DFT results

* Ba1 Dy2 Ni1 O5 (100) surface [Immm], Ba1 Dy2 Ni1 O5 termination above Ba1 Dy2 Ni1 O5, from the bulk band edges: r²SCAN+U (remark: 4f levels left out) VBM depth below vacuum 3.98 eV
* SiO2, B migration by the interstitial mechanism, α-quartz, charge +3: r2SCAN (remark: this method missed its lab check) ΔE_m ([0 0 1] direction) 0.69 eV